Al6As4S3 (space group Cmc2_1) by r2SCAN+rVV10 -> bulk modulus 54 GPa
bismuth aluminum oxide (Bi3Al5O12) (space group Ia-3d) by r2SCAN+rVV10 -> bulk modulus 178 GPa